DFT (PBEsol) run on magnesiochromite (MgCr2O4) (remark: not the ground state) finished: density = 4.404 g/cm³, mean distance to the nearest neighbour = 1.982 Å, lattice constant a = 8.340 Å, mean distance from the Cr site to its 6 nearest neighbours = 1.990 Å; vs measured: density 4.4 g/cm³ (spinel), a = 8.333 Å (picrochromite, spinel, 299 K, X-ray diffraction)
DFT (r2SCAN) run on cubic Rb2SbNbO6 (No. 225) finished: density = 6.120 g/cm³, mean distance to the nearest neighbour = 2.179 Å, lattice constant a = 8.055 Å, mean distance from the Sb site to its 6 nearest neighbours = 2.017 Å
DFT (PBEsol) run on cubic Nd-Ga compound NdGa3 (No. 221), (001) biaxial strain, ε = -1.6% finished: density = 7.784 g/cm³, mean distance to the nearest neighbour = 2.962 Å, shortest distance from Ga to its first shell of neighbours = 2.962 Å, longest distance from Ga to its first shell of neighbours = 3.000 Å, strain normal to the (001) plane = 0.950 %
DFT (r2SCAN) run on monoclinic yttrium tantalum sulfide YTaS4 (No. 15) finished: density = 5.074 g/cm³, mean distance to the nearest neighbour = 2.431 Å, lattice constant a = 7.894 Å, lattice constant b = 13.51 Å, lattice constant c = 6.105 Å, β of the conventional cell = 126.8 °
DFT (PBEsol) run on BaSrTiSnO6 (I-4) finished: density = 6.233 g/cm³, mean distance to the nearest neighbour = 2.128 Å, lattice constant a = 5.676 Å, lattice constant c = 8.063 Å, mean distance from the Sn site to its 6 nearest neighbours = 2.065 Å
DFT (PBEsol) run on BaSrHf2O6 (Amm2) finished: density = 8.104 g/cm³, mean distance to the nearest neighbour = 2.185 Å, lattice constant a = 7.843 Å, lattice constant b = 3.220 Å, lattice constant c = 11.00 Å, mean distance from the Hf site to its 6 nearest neighbours = 2.101 Å
DFT (PBEsol) run on W2Nb2C3 (I4/mmm) finished: density = 11.87 g/cm³, mean distance to the nearest neighbour = 2.128 Å, lattice constant a = 4.341 Å, lattice constant c = 8.750 Å, mean distance from the W site to its 5 nearest neighbours = 2.153 Å
DFT (PBEsol) run on orthorhombic chromium antimonide CrSb (No. 63) finished: density = 7.470 g/cm³, mean distance to the nearest neighbour = 2.691 Å, lattice constant a = 3.943 Å, lattice constant b = 6.835 Å, lattice constant c = 5.733 Å, shortest distance from Cr to another atom = 2.691 Å; vs measured: CrSb (hexagonal, P63/mmc): density 7.11 g/cm³ (298 K)